First-principles data

## trigonal AgMg₃Y₃Zn₂ (P31m, No. 157), neutral Y-site vacancy (V(Y)), 27 atoms per supercell
BEEF-vdW results
density of states within about 0.4 eV of the Fermi energy: 0.865 states/eV per atom